compound  symmetry  method  result
Mn3CoGe4  R3  r2SCAN  cell volume per atom 13.5 Å3/atom
Zn2Si2AsP3 (210) surface  No. 5  r²SCAN+rVV10  surface energy γ 1.11 J/m2
MgFeCrO4  No. 74  r²SCAN+U  largest atomic magnetic moment 4.01 Bohr magnetons; net magnetization 0.31 T; energy of the lowest non-ferromagnetic order relative to the ferromagnetic state -38 meV per magnetic atom
Fe2MnAl  No. 139  r2SCAN  magnetisation μ_0M computed with the r²SCAN functional 0.00 T